Calculated properties

bare cobalt(0001) versus amorphous SiO₂, OH coverage 4.1 nm⁻², initial uptake of HfCl4 after the inhibitor bis(dimethylamino)dimethylsilane (100 Pa; a full layer wherever it stays), precursor at 10 Pa / transition-state theory on optB88-vdW//r²SCAN+rVV10 (no better than guessing on published processes) (remark: r2SCAN+rVV10 missed its lab check on sticking probabilities; first steps on ideal surfaces, not a film's selectivity; one patch of a glass that a learned potential made; the slab has a lower form; this approach missed its lab check on selectivity; uptake on Co(0001) may be too high; uptake on SiO2 is rough) / log10 of the uptake rate ratio of Co(0001) to SiO₂ at 150 °C: 0.0 / log10 of the uptake rate ratio of Co(0001) to SiO₂ at 250 °C: 0.4